Crystal	Space group	Case	Method	Remark	Conduction band minimum below the vacuum level [eV]	measured
SrCaPCl(110) surface	P4/mmm, #123	15.2 Å thick layer	PBEsol+D3(BJ)	-	2.7	-
LiInO2	I41/amd	(001) surface, 9.3 Å film	DFT (PBEsol)	-	4.2	-
wurtzite InN	P63mc	(10-10) surface, 12.4 Å film	DFT (PBE)	-	4.9	InN (P63mc): electron affinity = 5.8 eV (approximate)
BaCuP(11-20) surface	P6_3/mmc, #194	8.5 Å thick layer	PW91	-	2.0	-
NaSbSSe(11-20) surface	R3m, #160	10.2 Å thick layer	HSE06@PBE	-	3.5	-
zinc-blende MgSe	F-43m	(110) surface, 6.3 Å film	HSE06@PBE	-	3.1	-
MgGeN2(11-20) surface	P3m1, #156	9.6 Å thick layer	DFT (r2SCAN)	-	3.8	-
ScIn2AlN4	Cm	(010) surface, 3.4 Å film	DFT (r2SCAN)	-	2.8	-
InAlN2(110) surface	I-42d, #122	9.9 Å thick layer	DFT-LDA	-	4.5	-
CdHgSTe	P3m1	(11-20) surface, 4.5 Å film	DFT (PBEsol)	-	3.6	-
rock-salt RbBr(110) surface	-	14.5 Å thick layer	DFT-LDA	-	1.4	-
1T-HfSe2	P-3m1	sheet, 4 layers	DFT (PBE)	-	5.1	-
InSb3Se2STe3	-	freestanding sheet	revPBE	doubtful	4.6	-
rock-salt AgCl	Fm-3m	(001) surface, 5.4 Å film	DFT-LDA	-	4.8	AgCl (Fm-3m): electron affinity = 3 eV
matlockite-type BaFCl(100) surface	P4/nmm, #129	6.6 Å thick layer	rev-vdW-DF2	-	1.6	-
GaAl2P3(11-20) surface	P3m1, #156	7.7 Å thick layer	DFT (PBEsol)	-	4.4	-